Simulation summary

With PBE+U, we obtain for YRu2VO7 (space group C2/c) a formation energy per atom of -2.2 eV atom⁻¹. With DFT-LDA, we obtain for In2Ga3P5 (space group R3m) a formation energy per atom of -0.3 eV atom⁻¹. Calculations on LuNiC2 (lutetium nickel carbide) (space group Amm2, orthorhombic) with MACE-MPA-0 (machine-learned potential) yield a formation energy per atom of -0.4 eV atom⁻¹. Calculations on CdMnSeTe (space group R3m, rhombohedral) with PET-OMat-S (machine-learned potential) (remark: not the ground state) yield a formation energy per atom of -0.4 eV atom⁻¹. With PET-OMat-S (machine-learned potential), we obtain for Li2Be2CTe (space group P4mm, tetragonal) (remark: doubtful: it relaxed to a cell whose proportions differ from the given one's by over 8%) a formation energy per atom of -0.1 eV atom⁻¹. With WC, we obtain for CoPd3Ge2Si2 (space group Pm, monoclinic) (remark: doubtful: it includes the strain energy of another functional's geometry) a formation energy per atom of -0.5 eV atom⁻¹. With PET-OMat-S (machine-learned potential), we obtain for AlSc3N4 (space group Pmmm) a formation energy per atom of -1.7 eV atom⁻¹. Calculations on ordered ZnSe0.5Te0.5 (space group P3m1, trigonal) with DFT (PBEsol) yield a formation energy per atom of -0.5 eV atom⁻¹. With DFT (r2SCAN), we obtain for dichromium tritelluride (space group R-3, rhombohedral) (remark: doubtful: it includes the strain energy of another functional's geometry) a formation energy per atom of -0.4 eV atom⁻¹. Calculations on HfZr3O8 (space group C2/m) with DFT (PBE) yield a formation energy per atom of -3.4 eV atom⁻¹. With r²SCAN+D4, we obtain for CsSe2O6 (space group Fd-3m, cubic) a formation energy per atom of -0.8 eV atom⁻¹. With MACE-MPA-0 (machine-learned potential), we obtain for c-boron monophosphide a formation energy per atom of -0.4 eV atom⁻¹. When it is measured, the formation enthalpy is -115.5 kJ/mol (cubic, 298 K).